Computed values

Compound  Case  Theory  Remark  Ligand uptake energy (negative = exothermic) [eV]
α-AlF3(01-12) at its fivefold site  reaction Al* + F* + Hhfac(g) → Al(hfac)* + HF(g) at a top Al atom (originally bonded to 5 F), 1.92 nm² cell  ωB97M-V//r²SCAN+rVV10  not checked against measurements  -1.21
Al₂O₃(0001) (α phase, bare surface)  reaction Al(dmae)2* + Hdmae(g) → Al(dmae)3* + H* (on O) (dmae = 2-dimethylaminoethoxide) at a top Al atom (originally bonded to 3 O), 1.37 nm² cell  rev-vdW-DF2//r²SCAN+rVV10  not checked against measurements; a state may be metastable; crowded by its periodic images  -1.44
bare m-HfO₂(1̄11) surface  reaction Hf(dmae)* + Hdmae(g) → Hf(dmae)2* + H* (on O) (dmae = 2-dimethylaminoethoxide) at a top Hf atom (originally bonded to 6 O), 1.31 nm² cell  RPBE//r²SCAN+rVV10  not checked against measurements; a state may be metastable; crowded by its periodic images  -0.16